We ran DFT-r2SCAN on HfMoMn (space group Imma) and found that its DOS at the Fermi level (SOC included) is 0.63 per eV per atom.